DFT results

With r2SCAN+rVV10, we obtain for the reaction SiMe2(nBu)(NMe2) → SiMe2(nBu)* + NMe2* (SiMe2(nBu)(NMe2) = butyl(dimethylamino)dimethylsilane) on clean ruthenium (0001) surface (1.01 nm² of surface per supercell) (remark: not checked against measurements) an adsorbed-product state energy with respect to the isolated reactants (with annealing of the surface) of -2.39 eV.